formula; space group; theory; lowest optical phonon frequency at Γ (imaginary shown as negative) [cm⁻¹]; average high-frequency dielectric constant; orientationally averaged refractive index in the long-wavelength limit
Ga2BP3; Cmc21; DFT (PBEsol); 94.59; 10.98; 3.313